Calculated properties

The indium–lithium complex (In_Ga–Li_Ga) in GaN (charge 0, spin 1, about C1 symmetry, nucleus: Li with 4 N at 1.91 to 2.26 Å, part of the defect, 2.26 Å from the atom with the most spin) was studied in HSE06, where its principal ⁷Li hyperfine value (smallest in size) equals -4.31 MHz, its principal ⁷Li hyperfine value (middle in size) equals -5.88 MHz and its principal ⁷Li hyperfine value (largest in size) equals -9.60 MHz.

The etch step (*O)3Si(OSi(CH3)3) + HF(g) + NH3(g) → (*O)3SiF + NH3(g) + Si(CH3)3(OH)(g) (HF replacing OSi(CH3)3, with NH3 as the proton's relay) on amorphous SiO2 terminated by -OSi(CH₃)₃ at 2.1 nm⁻² and -OH at 2.1 nm⁻² (reaction site: Si, initial bonds to O: 1.59, 1.61, 1.65 and 1.65 Å, bond broken: 1.59 Å, cell area: 1.45 nm²) was studied in HSE06-D3(BJ)//r²SCAN+rVV10 with a ωB97M-V cluster correction (remark: r2SCAN+rVV10 missed its lab check on barriers; one patch of a glass that a learned potential made; one site of one small amorphous model; the saddle covers only part of the step), where its activation barrier (from an intermediate) equals 1.31 eV, its transition-state energy (relative to the separated reactants) equals -0.45 eV, its reverse barrier (from an intermediate) equals 0.81 eV and its overall barrier (largest rise from any state to a later one, desorption included) equals 1.89 eV.

Within HSE06, a substitutional manganese impurity at the magnesium site (Mn_Mg) in MgO (charge 0, spin 5/2, about Oh symmetry, nucleus: Mn with 6 O at 2.16 Å, part of the defect and with the most spin) is found to have a net spin on the atom (in its Voronoi cell) of 4.589 electrons, a net s spin on the atom (in its PAW sphere) of 0.019 electrons, a net p spin on the atom (in its PAW sphere) of 0.022 electrons and a net d spin on the atom (in its PAW sphere) of 4.491 electrons.

The aluminum–tantalum complex (Al_Zr–Ta_Hf) in ordered Hf0.5Zr0.5O2 (No. 7) (polar orthorhombic phase, Hf and Zr in alternate (001) planes, charge -1, spin 1/2, about C1 symmetry, nucleus: Ta with 7 O at 2.01 to 2.29 Å, part of the defect and with the most spin) was studied in r²SCAN on HSE06 geometries, where its net spin on the atom (in its Voronoi cell) equals 0.640 electrons.

Within binary-encounter-Bethe (BEB) theory on G0W0 levels//ωB97X-D3(BJ), gaseous SiCl3(dmae) (name: trichloro(2-dimethylaminoethoxy)silane) (remark: this method missed its lab check) is found to have a peak total electron-impact ionization cross section of 28.1 Å².

Ru substituting for Co at the coincidence interface of Si-terminated CoSi2(111) with N-terminated WC-type TaN(0001) (areal solute density 1/0.86 nm⁻², commensurate 7:12 surface cells, θ = 10.9°, ε(TaN) = -2.2%, -2.2%) was studied in r2SCAN (remark: this method missed its lab check; an idealized interface, with no sites tried inside the TaN; a lower structure may exist; the clean interface may be only metastable; the conductor would break within itself first; the fracture surfaces are metastable), where its Rice-Wang change in the work of separation per solute atom (negative if embrittling) (solute on the TaN fracture surface) equals 2.77 eV and its change in the work of separation per area (solute on the TaN fracture surface) equals 0.52 J/m².

The band of the antisymmetric stretch of H bonded to Mo and Si (mixed with the symmetric stretch of H bonded to Mo and Si; one mode per cell) at the reacting site before the step SiH2* → SiH* + H* (earlier: SiH4 dissociates at its bond to H, then the fragment gives H to the face) on pristine Mo(110) (simulation cell of 1.1 nm²) was studied in PBEsol (remark: such values missed their lab check in r2SCAN+rVV10), where its harmonic wavenumber equals 991 cm-1.

Within r2SCAN, Co on Ge's site in zinc-blende GeSi (F-43m) (ordered model, neutral, 1 unpaired electron) (remark: rough, as its electronic state depends on the k-points) is found to have a displacement of Co from the lattice site of 0.05 Å.